| Compound | Space group | System | Method | Remark | Result |
|---|---|---|---|---|---|
| AlZn₈Pt₆ | #148 | neutral C interstitial defect (Cᵢ), 30-atom cell | DFT (r2SCAN) | - | density of states within about 0.4 eV of the Fermi energy 0.343 states/eV per atom |
| Zr₂Hf₂S₅Se₃ | #156 | neutral Li interstitial defect (Liᵢ), 36-atom cell | DFT (PBEsol) | doubtful | total spin magnetic moment of the cell 0.137 Bohr magnetons; largest local magnetic moment (spin contribution) 0.033 Bohr magnetons |
| MnSc₂Mg₂S₆ | - | (110)-cut slab, about 10 Å thick (on the ordered crystal's own axes), with Te for the outermost S | DFT (r2SCAN) | - | net magnetization 0.45 μ_B/atom |
| Si₈Ge₃C₃Sn₂ | #6 | - | SCAN+rVV10 | - | computed bandgap energy 0.00 eV |
| A15 AuNb₃ | - | Lu dopant on a Nb site (LuNb), 1 in 24 | DFT (r2SCAN) | - | length of lattice vector a 5.236 angstrom; average of the 14 shortest interatomic distances from the doping site 3.088 angstrom; volume change per atom 1.118 % |
| WMoS3Te | R3m | neutral Mo interstitial, 24-atom cell, from the pure elements | hybrid DFT (HSE06) | doubtful: it includes the strain energy of another functional's geometry | E_f 3.59 eV |
| InPd | #221 | Bi dopant on a Pd site (BiPd), 1 in 16 | r²SCAN+SOC | - | density of states within about 0.4 eV of the Fermi energy 0.323 states/eV per atom |
| Sn₂Mn | #140 | Ta dopant on a Sn site (TaSn), 1 in 16 | DFT (r2SCAN) | - | length of lattice vector a 6.679 angstrom; c-axis lattice parameter 5.627 angstrom; average of the 15 shortest interatomic distances from the doping site 3.212 angstrom; volume change per atom -2.412 % |
| Mg2CdSe3 | Cc | I substituting for Se (site 2 of 3), 1 in 18 | DFT (r2SCAN) | - | computed max. energy gap near E_F 2.372 eV; computed E_LUMO − E_HOMO 0.000 eV |
| NbRb₂F₆ | #164 | O dopant on a F site (OF), 1 in 18 | r²SCAN+rVV10 | doubtful: the cells may differ in a second way, such as a distortion that only some of them made, so their differences needn't come from the stated change | density of states within about 0.4 eV of the Fermi energy 0.031 states/eV per atom |
| CuKO₂ | - | (100)-cut slab, about 9 Å thick, with Rb for the outermost K | HISS | - | computed bandgap energy 3.31 eV |
| Au6Ag5Ge | C2/m | (010) surface, 8.6 Å film | DFT (r2SCAN) | - | WF 4.41 eV |